Simulation summary

elementary step CH3CH(CH2)OH* + * → CH3C(CH2)OH* + H* on Mo(110) by rev-vdW-DF2 (remark: not checked against measurements) → ΔEr (each adsorbed species calculated separately) -0.54 eV
Cl loss from adsorbed Mo(NH2)Cl to give Mo(NH2)* and Cl* on β-Mo2N(001) with Mo/N termination by rev-vdW-DF2 (remark: this method puts whole depositions too far uphill; the program warned about an electronic state) → ΔEr (each adsorbed species calculated separately) 0.67 eV